low-density amorphous structure of InGaZnO4 at 5.53 grams per cubic centimetre, O atom (bonded to 3 In and 1 Zn; 3.40 Å from the defect) at an O vacancy (charge 0; the missing O was bonded to 3 In and 1 Ga; nearest metals In at 1.7 Å, Ga at 1.8 Å, In at 2.4 Å, In at 2.6 Å and Zn at 3.3 Å) | HSE06 on r2SCAN geometries (remark: such values missed their lab check; a learned potential made the glass) | quadrupole coupling C_Q of ¹⁷O -1.54 MHz